Crystal; Symmetry; Method; Remark; Maximum zone-center phonon frequency (no LO-TO splitting) [cm-1]
GaPdRhCa2; Imm2; HSE06 hybrid DFT; without LO-TO splitting; 239